Simulation summary

Formula & Theory & Remark & Formation energy referenced to gas-phase CH$_4$, NH$_3$ and H$_2$ [eV] \\
\hline
Si-terminated PtSi(011) slab (axes b < a < c) carrying adsorbed CHNH & rev-vdW-DF2 & this method missed its lab check & 1.43 \\